Simulation summary

Formula  Symmetry  Case  Theory  Remark  Result
alpha-BiB₃O₆  C2  neutral interstitial F (Fᵢ), 30-atom supercell  DFT (LDA)  doubtful  net spin magnetisation per cell 0.000 μB; maximum local spin moment 0.000 μB
Mg₄SeSTe₂  Pm  -  DFT-PBEsol  doubtful  orientationally averaged effective hole mass (harmonic average) 0.498 m0
Ge₃Si₃N₈  Pm  Al atom occupying a Si lattice site (Al_Si) (site 1 of 3), site fraction 1/6  DFT-PBEsol  -  theoretical largest energy gap near the Fermi level 3.116 eV; theoretical energy gap between occupied and unoccupied states 0.000 eV
Rb2SiBrI5  I4mm  (100) surface, 3.9 Å film  DFT-r2SCAN  -  mean nearest-neighbour distance 2.849 Å; slab thickness between the outermost nuclei 3.858 Å; shortest interatomic distance 2.404 Å